Calculated properties

When GaSnCsF6 in P1 is calculated with LDA, the formation enthalpy is -2.72 eV/atom.
We ran MACE-MPA-0 (machine-learned potential) on Ir3Ti5 in P4/mmm and found that its formation enthalpy is -0.75 eV/atom.
We ran r²SCAN on AgYSrSe3 in C2/m and found that its formation enthalpy is -1.76 eV/atom.
We ran HSE06 on Na2LiP in P63/mmc and found that its formation enthalpy is -0.51 eV/atom.
We ran LDA on Sc2IrZn in Fm-3m and found that its formation enthalpy is -0.73 eV/atom.
When Cu5AgSi in P4/mmm is calculated with r2SCAN+SOC, the formation enthalpy is 0.09 eV/atom.
We ran r²SCAN on Zn2SO in Pm and found that its formation enthalpy is -1.24 eV/atom.
When SnSi5 in Imm2 is calculated with r²SCAN, the formation enthalpy is 0.08 eV/atom.